rhombohedral Ba2BiSbO6 was studied in LDA (VWN), where its calculated smallest direct gap equals 2.838 eV.